Computed values

Y3Ru2Cd intermetallic [P4/mmm] by PBEsol → density 7.651 g/cm³, mean distance to the nearest neighbour 2.948 Å, lattice constant a 3.397 Å, lattice constant c 10.94 Å, mean distance from the Cd site to its 14 nearest neighbours 3.354 Å
MnCu4In [F-43m], +1% uniaxial strain along [110] by r2SCAN → density 8.491 g/cm³, mean distance to the nearest neighbour 2.573 Å, shortest distance from In to its first shell of neighbours 2.855 Å, longest distance from In to its first shell of neighbours 3.005 Å, mean transverse strain -0.315 %
Ta3ZrC4 [P-6m2] by r2SCAN → density 12.30 g/cm³, mean distance to the nearest neighbour 2.240 Å, lattice constant a 3.139 Å, lattice constant c 10.79 Å, mean distance from the Ta site to its 6 nearest neighbours 2.239 Å
In2Ga3AsBi4 [Imm2] by r2SCAN → density 6.891 g/cm³, mean distance to the nearest neighbour 2.723 Å, lattice constant a 4.500 Å, lattice constant b 4.513 Å, lattice constant c 32.03 Å, mean distance from the Bi site to its 4 nearest neighbours 2.799 Å